MgNi2Al (P4/mmm), (110) surface, 6.1 Å film; HSE06; density of states within about 0.2 eV of the Fermi level 0.436 states/eV per atom
TiSbSe4 (No. 12), ultrathin sheet, 3 layers; r2SCAN+D3(BJ); density of states within about 0.2 eV of the Fermi level 0.344 states/eV per atom
InMg2Ba6(100) slab (No. 69), 9.1 Å film; r2SCAN+SOC; work function 2.50 eV
PdPt(11-20) slab (No. 187), 12.2 Å film; HLE17; work function 5.67 eV
Pt5Se8Te2 (No. 156); r2SCAN+D3(BJ)+SOC; density of states within about 0.4 eV of the Fermi level 0.296 states/eV per atom
CuPdSr3 (No. 11); r2SCAN+rVV10; volume 32.6 Å³/atom
Mg2Rh4SnGe (P4/mmm), neutral Mg-on-Sn antisite, 32-atom cell; HSE06; density of states within about 0.4 eV of the Fermi level 0.166 states/eV per atom
Zn3Ca5 (No. 69), Mg on the Zn site (Mg_Zn) (site 2 of 3), 1 in 12; r2SCAN; lattice constant a 11.03 Å; lattice constant b 11.05 Å; lattice constant c 15.71 Å; mean distance from the doped site to its nearest neighbour 2.670 Å; change in volume per atom 1.627 %
AlPtPd2 (No. 123); PBEsol; volume 14.3 Å³/atom
Al4Pt4Ba (No. 87); r2SCAN; volume 19.8 Å³/atom
Ni2Co(110) slab (No. 15), 10.6 Å film; r2SCAN; net moment 1.15 μB/atom
AuNi2Pt3(110) slab (No. 123), 7.7 Å film; MACE-MPA-0 (machine-learned potential); surface energy 1.73 J/m2